Task: estimate the DFT-r2SCAN result for Ba3Sr4Ge13 in P2_1/m, No. 11.
Answer: formation energy -0.57 eV per atom

Q: What does r2SCAN+U+rVV10 give for CuSi2O5 in P2_1/c, No. 14?
A: The formation energy is -2.50 eV per atom.

Task: estimate the DFT-r2SCAN result for NaGa2HfSiN5 in Pm, No. 6.
Answer: formation energy -1.01 eV per atom

Q: What does DFT-r2SCAN give for chair graphane (CH)?
A: The formation energy is -0.11 eV per atom.

Task: estimate the DFT-r2SCAN result for SrBe2BO4F in P31c, No. 159.
Answer: formation energy -3.05 eV per atom

Q: What does DFT-r2SCAN give for Hf2N3 in Ia-3?
A: The formation energy is -1.52 eV per atom.

Q: What does DFT-r2SCAN give for MgHf2Ti3N6 in C2/m, No. 12?
A: The formation energy is -1.83 eV per atom.

Q: What does DFT-r2SCAN give for Na3Cd2SbO6 in C2/m, No. 12?
A: The formation energy is -1.67 eV per atom.

Q: What does DFT-r2SCAN give for CaHf2N3 in Fddd, No. 70?
A: The formation energy is -1.84 eV per atom.

Task: estimate the DFT-HSE06 result for Zn7TlAlGe7As16 in P-4, No. 81.
Answer: formation energy -0.22 eV per atom

Q: What does r2SCANh give for PbY8Ta3O21 in C2, No. 5?
A: The formation energy is -3.51 eV per atom.

Q: What does DFT-r2SCAN give for Zr4C2ON in R-3m, No. 166?
A: The formation energy is -1.74 eV per atom.

Q: What does r2SCAN+rVV10 give for CaPb2MgTe2O12 in Cmm2, No. 35?
A: The formation energy is -1.61 eV per atom.

Task: estimate the DFT-r2SCAN result for Sc4InSe6 in Cmcm, No. 63.
Answer: formation energy -1.68 eV per atom

Task: estimate the DFT-r2SCAN result for Li2CaPN3 in C2/c, No. 15.
Answer: formation energy -0.95 eV per atom

Task: estimate the DFT-r2SCAN result for Mg5Cr7O16 in Cmm2, No. 35.
Answer: formation energy -2.64 eV per atom

Q: What does DFT-r2SCAN give for Zr9C3As4N3 in R3m?
A: The formation energy is -1.24 eV per atom.

Q: What does r2SCAN+rVV10 give for Sc7In3S12 in C2/m, No. 12?
A: The formation energy is -1.83 eV per atom.

Task: estimate the DFT-r2SCAN result for TiWFe4BeSi in I4_1md, No. 109.
Answer: formation energy -0.17 eV per atom

Task: estimate the r2SCAN+U result for Ti2VO5 in C2/c, No. 15.
Answer: formation energy -3.04 eV per atom

Q: What does DFT-r2SCAN give for LiNi2Al in Fm-3m?
A: The formation energy is -0.37 eV per atom.

Task: estimate the r2SCAN+rVV10 result for NaIn7Sb7 in P-3m1, No. 164.
Answer: formation energy -0.20 eV per atom

Task: estimate the DFT-r2SCAN result for Zr2Co5AlB2 in P4/mbm.
Answer: formation energy -0.50 eV per atom

Q: What does DFT-r2SCAN give for Zr2CN in P63/mmc?
A: The formation energy is -1.25 eV per atom.

Q: What does DFT-HSE06 give for AgZn2InS4 in I-4, No. 82?
A: The formation energy is -0.75 eV per atom.

Q: What does r2SCAN+rVV10 give for Bi2ZnO4 in P2_1/c, No. 14?
A: The formation energy is -1.40 eV per atom.

Task: estimate the r2SCAN+D4 result for BiO(IO3) in Pca21.
Answer: formation energy -0.84 eV per atom

Task: estimate the DFT-r2SCAN result for Sc3TiC2 in P-4m2.
Answer: formation energy -0.59 eV per atom

Task: estimate the DFT-r2SCAN result for Cr2GeB2 in P-4m2.
Answer: formation energy -0.20 eV per atom

Q: What does r2SCAN+rVV10 give for LiGaO2 in P-3m1, No. 164?
A: The formation energy is -2.06 eV per atom.

Q: What does DFT-r2SCAN give for In2TiO5 in Pnma, No. 62?
A: The formation energy is -2.40 eV per atom.

Q: What does DFT-HSE06 give for Ba2As2O7 in P-1, No. 2?
A: The formation energy is -2.16 eV per atom.